Calculated properties

TiFeRhAl (space group F-43m) by HSE06 + SOC → intrinsic carrier concentration at 900 K 1.5e+17 cm⁻³
SmCuSn (space group P6_3mc) by r2SCAN + SOC (remark: The undoped crystal's own electrons and holes change the coefficient by 10 μV/K or more up to 10²⁰ per cm³ at 300 K, up to 10²⁰ at 600 K and up to 10²¹ at 900 K, and the second set's often at heavier doping and lower temperature too. Those values, of which some even have their sign reversed, hang on the overlap, and on giving electrons and holes the same relaxation time. r2SCAN can close a real gap. In the DFT code and without spin-orbit coupling, HSE06 gives these bands no gap) → intrinsic carrier concentration at 300 K 3.4e+20 cm⁻³, intrinsic carrier concentration at 600 K 3.7e+20 cm⁻³, intrinsic carrier concentration at 900 K 4.3e+20 cm⁻³
CdSe (space group R3m) by HSE06 + SOC → intrinsic carrier concentration at 900 K 2.9e+15 cm⁻³
BaZn2Sb2 (space group Pnma) by HSE06 + SOC → intrinsic carrier concentration at 300 K 3.1e+18 cm⁻³, intrinsic carrier concentration at 600 K 1.2e+19 cm⁻³, intrinsic carrier concentration at 900 K 2.6e+19 cm⁻³
sulvanite-type Cu3TaTe4 by r2SCAN + SOC (remark: The undoped crystal's own electrons and holes change the coefficient by 10 μV/K or more up to 10¹⁸ per cm³ at 900 K, and the second set's often at heavier doping and lower temperature too. Those values hang on the gap, and on giving electrons and holes the same relaxation time. r2SCAN usually makes a gap too narrow. HSE06 gives these bands a gap of 1.58 eV) → intrinsic carrier concentration at 600 K 1.6e+15 cm⁻³, intrinsic carrier concentration at 900 K 1.5e+17 cm⁻³
Cd2SnGeP4 (space group I-4) by HSE06 + SOC → intrinsic carrier concentration at 900 K 2.3e+15 cm⁻³
Ag2BeSnS4 (space group I-42m) by r2SCAN + SOC (remark: The undoped crystal's own electrons and holes change the coefficient by 10 μV/K or more up to 10¹⁹ per cm³ at 900 K, and the second set's often at heavier doping and lower temperature too. Those values, of which some even have their sign reversed, hang on the gap, and on giving electrons and holes the same relaxation time. r2SCAN usually makes a gap too narrow. HSE06 gives these bands a gap of 1.45 eV) → intrinsic carrier concentration at 600 K 2.5e+16 cm⁻³, intrinsic carrier concentration at 900 K 7.2e+17 cm⁻³
ZnGeAsP (space group Cc) by r2SCAN + SOC → intrinsic carrier concentration at 600 K 5.9e+14 cm⁻³, intrinsic carrier concentration at 900 K 6e+16 cm⁻³
Zn2TeSe (space group P-4m2) by r2SCAN + SOC → intrinsic carrier concentration at 900 K 5.7e+15 cm⁻³
TiAsTe (space group Immm) by r2SCAN + SOC (remark: The undoped crystal's own electrons and holes change the coefficient by 10 μV/K or more up to 10²¹ per cm³ at 300 K, up to 10²¹ at 600 K and up to 10²¹ at 900 K, and the second set's often at heavier doping and lower temperature too. Those values, of which some even have their sign reversed, hang on the overlap, and on giving electrons and holes the same relaxation time. r2SCAN can close a real gap. HSE06 gives these bands no gap) → intrinsic carrier concentration at 300 K 2.3e+20 cm⁻³, intrinsic carrier concentration at 600 K 2.9e+20 cm⁻³, intrinsic carrier concentration at 900 K 4.1e+20 cm⁻³
Cd2OS (space group Cmc2_1) by HSE06 + SOC → intrinsic carrier concentration at 600 K 1.2e+15 cm⁻³, intrinsic carrier concentration at 900 K 7.3e+16 cm⁻³
Ge2SeS (space group R3m) by HSE06 + SOC → intrinsic carrier concentration at 300 K 8.6e+13 cm⁻³, intrinsic carrier concentration at 600 K 1.3e+17 cm⁻³, intrinsic carrier concentration at 900 K 2e+18 cm⁻³
Sr3Sc2Bi4 (space group C2/m) by HSE06 + SOC → intrinsic carrier concentration at 300 K 5.3e+15 cm⁻³, intrinsic carrier concentration at 600 K 2.1e+18 cm⁻³, intrinsic carrier concentration at 900 K 1.9e+19 cm⁻³
BaSi2P2 (space group P42mc) by HSE06 + SOC → intrinsic carrier concentration at 900 K 1.7e+16 cm⁻³
Ga2Te3 (space group I4_1md) by HSE06 + SOC → intrinsic carrier concentration at 900 K 1.2e+16 cm⁻³
ZrS2 (space group R-3m) by HSE06 + SOC → intrinsic carrier concentration at 900 K 1.1e+16 cm⁻³
YSc3S6 (space group P2_1/m) by r2SCAN + SOC (remark: The undoped crystal's own electrons and holes change the coefficient by 10 μV/K or more up to 10¹⁸ per cm³ at 900 K, and the second set's often at heavier doping and lower temperature too. Those values hang on the gap, and on giving electrons and holes the same relaxation time. r2SCAN usually makes a gap too narrow. HSE06 gives these bands a gap of 1.55 eV) → intrinsic carrier concentration at 600 K 3.5e+15 cm⁻³, intrinsic carrier concentration at 900 K 1.8e+17 cm⁻³
Zn2In2S5 (space group R3m) by r2SCAN + SOC (remark: The undoped crystal's own electrons and holes change the coefficient by 10 μV/K or more up to 10¹⁹ per cm³ at 600 K and up to 10¹⁹ at 900 K, and the second set's often at heavier doping and lower temperature too. Those values, of which some even have their sign reversed, hang on the gap, and on giving electrons and holes the same relaxation time. r2SCAN usually makes a gap too narrow. HSE06 gives these bands a gap of 0.85 eV) → intrinsic carrier concentration at 300 K 8.3e+15 cm⁻³, intrinsic carrier concentration at 600 K 8.1e+17 cm⁻³, intrinsic carrier concentration at 900 K 4.9e+18 cm⁻³
HfZrTiNi2Pd2As4 (space group Pm) by r2SCAN + SOC (remark: The undoped crystal's own electrons and holes change the coefficient by 10 μV/K or more up to 10²⁰ per cm³ at 300 K, up to 10²¹ at 600 K and up to 10²¹ at 900 K, and the second set's often at heavier doping and lower temperature too. Those values, of which some even have their sign reversed, hang on the overlap, and on giving electrons and holes the same relaxation time. r2SCAN can close a real gap. HSE06 gives these bands no gap) → intrinsic carrier concentration at 300 K 1.6e+20 cm⁻³, intrinsic carrier concentration at 600 K 3.2e+20 cm⁻³, intrinsic carrier concentration at 900 K 5.8e+20 cm⁻³
BaAgAuSe2 (space group Cmme) by HSE06 + SOC → intrinsic carrier concentration at 600 K 2e+14 cm⁻³, intrinsic carrier concentration at 900 K 2.4e+16 cm⁻³
Bi4SeS5 (space group C2/m) by r2SCAN + SOC (remark: The undoped crystal's own electrons and holes change the coefficient by 10 μV/K or more up to 10¹⁸ per cm³ at 300 K, up to 10²⁰ at 600 K and up to 10²⁰ at 900 K, and the second set's often at heavier doping and lower temperature too. Those values, of which some even have their sign reversed, hang on the gap, and on giving electrons and holes the same relaxation time. r2SCAN usually makes a gap too narrow. HSE06 gives these bands a gap of 0.44 eV) → intrinsic carrier concentration at 300 K 2.3e+17 cm⁻³, intrinsic carrier concentration at 600 K 8.3e+18 cm⁻³, intrinsic carrier concentration at 900 K 3.9e+19 cm⁻³
chalcopyrite-type ZnSiP2 by r2SCAN + SOC → intrinsic carrier concentration at 900 K 5.2e+15 cm⁻³
AgHg2AlS4 (space group I-42m) by r2SCAN + SOC (remark: The undoped crystal's own electrons and holes change the coefficient by 10 μV/K or more up to 10¹⁹ per cm³ at 900 K, and the second set's often at heavier doping and lower temperature too. Those values, of which some even have their sign reversed, hang on the gap, and on giving electrons and holes the same relaxation time. r2SCAN usually makes a gap too narrow. HSE06 gives these bands a gap of 1.55 eV) → intrinsic carrier concentration at 600 K 1.7e+16 cm⁻³, intrinsic carrier concentration at 900 K 5e+17 cm⁻³